According to r²SCAN molecular dynamics, one impact of a neutral 35 eV Ar atom on rearranged form of amorphous Si3N4 with F and NH (incident along the normal, aimed at a point 0.1 Å from the middle of the widest gap between the top atoms, on a line that passes 0.24 Å from H 1.7 Å below the top and 0.37 Å from N 2.5 Å below the top, slab at 0 K, depths below the host's highest atom, negative above it) (remark: one trajectory, not a mean; a learned potential made the glass) has a nearest-neighbor distance of the projectile at t = 1 fs of 2.95 angstrom, a nearest-neighbor distance of the projectile at t = 6 fs of 2.30 angstrom, a nearest-neighbor distance of the projectile at t = 11 fs of 1.70 angstrom, a nearest-neighbor distance of the projectile at t = 16 fs of 1.45 angstrom, a nearest-neighbor distance of the projectile at t = 21.5 fs of 1.69 angstrom and a nearest-neighbor distance of the projectile at t = 22.5 fs of 1.70 angstrom.
According to HISS, an unbroken Si-O bond near the HfO2-on-Si(001) interface (0.4 Å into the Si from interface 1, the upper (001) face of Si against HfO2, total charge 0, reaction: among the atoms of Si-O + HF, a step that breaks Si-O, Hf-O, O-Hf, O-H, Hf-F, Hf-O, O-Hf, Hf-O and Hf-F and forms Si-F, O-H, O-Hf, O-Hf, Hf-O, Hf-O and O-Hf) (remark: one path at one site in one model; a more direct path may be much lower; may include a change elsewhere in the stack; not checked against measurements) has a forward activation energy of 2.87 eV and a reverse reaction barrier of 0.37 eV.
According to r2SCAN, a Zn atom (bonded to 4 O; 3.65 Å from the defect) (the higher in shift of 2 such) at an O vacancy (charge +2; the missing O was bonded to 1 In and 3 Zn; nearest metals Zn at 1.9 Å, Zn at 2.3 Å, Zn at 2.4 Å, In at 2.5 Å and In at 3.3 Å) in indium zinc oxide (amorphous, 2 In per 1 Zn) (remark: not checked against measurements; a learned potential made the glass; without the cell's charged background, about 0.2 eV higher per unit of positive charge; with the core hole its sign may differ) has an initial-state Zn 1s binding energy relative to the average for zinc in the defect-free film of 0.28 eV and an initial-state Zn 1s core-level shift (CLS) from the same atom's binding energy in the pristine structure of 0.12 eV.
According to r²SCAN+rVV10, Ni(111) with adsorbed ClF3 and no other surface species or termination layer (coverage 1.20 per nm², reacted: split into Cl (on Ni) and 3 × F (on Ni), 3 Cl-F bonds opened) has a shortest adsorbate–surface Cl–Ni distance of 2.27 angstrom and a shortest adsorbate–surface F–Ni distance of 1.97 angstrom.
According to transition-state theory on r²SCAN+rVV10, a single Mn adatom on Cu(110) under 1.5% of biaxial compression (remark: not checked against measurements; only a scale, as the barrier is under 3 kT) has a per-path rate constant for hopping in the lowest-barrier direction at 400 °C of 1.5e+11 s⁻¹.
According to harmonic transition-state theory on rev-vdW-DF2, the reaction MoO2(acac)2* → MoO(acac)2* + O* on Mo(110) precovered with 9.1 CO per nm² (1.75 nm² cell, acac: acetylacetonate) (remark: this method missed its lab check on clean surfaces' barriers; the barrier may be too high, as the path starts above the reactants' lowest state; may be too fast, as any rise to the separated fragments isn't counted) has a log10 k_fwd (s⁻¹) at 200 °C of 5.2, a log10 k_fwd (s⁻¹) at 300 °C of 6.3, a log10 k_fwd (s⁻¹) at 400 °C of 7.1 and a log10 of the reactive uptake coefficient at 300 °C, excluding site blocking by the layer of 0.0.
According to PBEsol on rescaled r²SCAN geometries, cleavage through a sheet of Mn on Co sites in the (111) plane of CoSi2 (Fm-3m) (fluorite-type structure, 2.05 Mn per nm² or 1 per 4 primitive cells of the plane, neutral cell, cut between atomic planes 1.53 Å apart, with Si outermost on both sides) (remark: not checked against measurements) has a rigid ΔW_sep per Mn atom (doped minus pure crystal) of -0.23 eV, a maximum traction under rigid separation (estimated at the r2SCAN peak-traction opening) of 28.9 GPa and a relative change in cohesive strength vs. the pure crystal (estimated at the r2SCAN peak-stress separation) of -1.0 %.
At the ωB97M-V/SMD//B3LYP-D4 level, the attack of H3PO4 on Si(OH)3-OHf(OH)3 (a cluster representing hafnium silicate) that breaks the Si–O bond in water (3 further explicit waters, etchant at 1 mol/L, associative path) (remark: this method missed its lab check; the metal has fewer neighbors than in many solids, so may react far more easily than its film; the metal may hold too few waters; forms with a further bridge, which can be much lower, were left out) shows a gas-phase electronic contribution to ΔG‡ at 25 °C of 84.7 kJ mol⁻¹, a continuum solvation correction ΔΔG_solv to the free-energy barrier at 25 °C of -14.9 kJ mol⁻¹, a contribution of the zero-point energy change to the free energy of activation at 25 °C of -0.1 kJ mol⁻¹, a thermal enthalpy contribution to ΔG‡ at 25 °C of -2.1 kJ mol⁻¹ and an entropic contribution (−TΔS‡) to the Gibbs free energy of activation at 25 °C of 6.3 kJ mol⁻¹.
According to dielectric-dependent range-separated hybrid r²SCAN, the titanium adatom defect on an unsupported 2H-WSe2 monolayer with 4% in-plane biaxial tensile strain has a lowest-energy charge state for a mid-gap Fermi level of 1 e, a highest stable charge state of 2 e and a lowest stable charge state of 0.00 e.
At the harmonic transition-state theory on RPBE//rev-vdW-DF2 level, *Al(CH3)3 + *RuF5 → *Al(CH3)3F + *RuF4 on the mixed Al/Ru-terminated RuAl(110) surface (remark: a bond is so stretched that an adsorbate may be little more than its pieces; only an estimate, as no saddle converged) shows a log10 of the reverse rate constant in s⁻¹ at 300 °C, per site at unit coverages of -4.1.
At the r2SCAN level, interstitial O near the interface of orthorhombic Hf0.5Zr0.5O2(100) on amorphous SiO2 (5.6 Å into the orthorhombic Hf0.5Zr0.5O2 from interface 2, bonded to 2 Hf + 1 O at charge 0, bonded to 2 Hf + 1 Zr at charge -2, Fermi level at the VBM of orthorhombic Hf0.5Zr0.5O2, against O2 molecules) (remark: one site in one model; not checked against measurements) shows an E_f (q = 0) of 1.40 eV, an E_f (q = -1) of 3.27 eV and an E_f (q = -2) of 4.39 eV.
At the DD-r²SCAN level, N on As's site next to interstitial H in zinc-blende GaAs (F-43m) (net spin 0 μB at charge +1 and 1 μB at charge 0) (remark: from an extrapolated curve; such barriers missed their lab check, and real ones can be far lower) shows an Eb,n (classical, CC diagram, q = +1 before capture) of 0.00 eV and a classical hole-capture energy barrier from the crossing of the configuration-coordinate curves, initial charge 0 of 0.21 eV.